Calculated properties

Q: What does DFT-r2SCAN give for La2O3 (P-3m1) (A-type structure, in shear on (0001) along [-12-10], other stresses relaxed) (remark: the structure may change to another form before the highest stress; the indices depend on the axes' setting, which may be turned 180° about c from the usual one)?
A: The strain energy at 24.5% shear strain is 87.4 meV/atom, the strain energy at 28% shear strain is 104.6 meV/atom, the strain energy at 31.5% shear strain is 122.2 meV/atom, the strain energy at 35% shear strain is 140.3 meV/atom, the strain energy at 38.5% shear strain is 159.2 meV/atom and the strain energy at 42% shear strain is 179.0 meV/atom.

Q: What does DFT-r2SCAN give for SrTiO3 (Pm-3m) (cubic perovskite structure, in shear on (001) along [100], other stresses relaxed) (remark: in r2SCAN the structure is unstable, or nearly so, even before it's strained)?
A: The strain energy at 1.4% shear strain is 0.9 meV/atom, the strain energy at 3.5% shear strain is 5.6 meV/atom, the strain energy at 7% shear strain is 22.4 meV/atom, the strain energy at 10.5% shear strain is 50.7 meV/atom, the strain energy at 14% shear strain is 90.6 meV/atom and the strain energy at 17.5% shear strain is 142.3 meV/atom.

Task: estimate the DFT-r2SCAN result for SiC (F-43m) (in tension along [100], other stresses relaxed).
Answer: strain energy at 15% tensile strain 263.9 meV/atom, strain energy at 17.5% tensile strain 357.9 meV/atom, strain energy at 20% tensile strain 464.5 meV/atom, strain energy at 22.5% tensile strain 582.7 meV/atom, strain energy at 25% tensile strain 711.4 meV/atom and strain energy at 27.5% tensile strain 849.1 meV/atom

Q: What does DFT-r2SCAN give for W (Im-3m) (in shear on (112) along [-1-11], other stresses relaxed)?
A: The strain energy at 1.4% shear strain is 1.7 meV/atom, the strain energy at 3.5% shear strain is 10.3 meV/atom, the strain energy at 7% shear strain is 39.8 meV/atom, the strain energy at 10.5% shear strain is 85.8 meV/atom, the strain energy at 14% shear strain is 144.5 meV/atom and the strain energy at 17.5% shear strain is 210.3 meV/atom.